| formula | case | theory | remark | E_ads (negative for stable adsorption) [eV] |
|---|---|---|---|---|
| NMe3 adsorbed on amorphous SiO2 with 4.1 Si-CH3 per nm² | adsorbed without dissociation, 0.69/nm² | rev-vdW-DF2//r²SCAN+rVV10 | not checked against measurements; one small patch, and a learned potential made the glass | -0.49 |